DFT results

Task: estimate the r2SCAN on r2SCAN+rVV10 geometries result for one triplet O2 molecule in amorphous SiBCN with 8% H (modelled as Si28B24N54C8H10) (at one cell's bottleneck, centred 0.59 Å from the nearest atom of the undisturbed glass, closest contact O to Si 1.92 Å) (remark: not checked against measurements; the glass is a bond-switching model; bonds of the glass change; the search can miss sites where the gas takes an electron or reacts; for the intact gas, which may also react with the glass; the gas reacts beyond the saddle; counted from a lower form of the glass; the gas is partly an ion, which semilocal DFT favours; some of the gas's spin passes to the glass; another electronic state may be lower).
Answer: barrier to permeation (highest point of the easiest path through the glass, relative to the free gas) 2.38 eV and barrier to diffusion (highest point of the easiest path through the glass, relative to the lowest site) 2.39 eV

Task: estimate the r2SCAN+rVV10 result for tricarbonyl(trimethylenemethane)ruthenium adsorbed on a full inhibitor layer of hexanethiol (bound by HexSH → C6H13S* + ½ H2; 5.7 per nm²) on bare Ru(0001) (1.57 nm² cell).
Answer: shortest distance from the molecule's O to an inhibitor's H 2.69 Å, height of the precursor's Ru above the undisturbed layer's top heavy atom 3.9 Å and net Bader charge of the adsorbed molecule -0.01 e